crystal	symmetry	method	range-separation parameter μ [Å⁻¹]
K2Cd3F8	R-3m, #166	a fit to the RPA's screening (on r2SCAN's bands)	1.38
Y2Ge2O7	P21/c, #14	a fit to the RPA's screening (on r2SCAN's bands)	1.38
ZnH8C6O4	P-1, #2	a fit to the RPA's screening (on r2SCAN's bands)	1.36
Sc4O4Se3	Amm2, #38	a fit to the RPA's screening (on r2SCAN's bands)	1.31
Ga2GeSe	I-42d	a fit to the RPA's screening (on r2SCAN's bands)	1.18
ZnC4H2O4·2H2O	P21/c	a fit to the RPA's screening (on r2SCAN's bands)	1.37
γ-Y2Si2O7	-	a fit to the RPA's screening (on r2SCAN's bands)	1.41